| formula | functional | remark | reaction threshold energy from thermochemistry at 0 K [eV] |
|---|---|---|---|
| the gas-phase ion-pair formation e⁻ + HfCl(NH2)2 → Hf(NH2)2⁺ + Cl⁻ + e⁻ | ωB97M-V//ωB97X-D3(BJ) | not checked against measurements | 7.93 |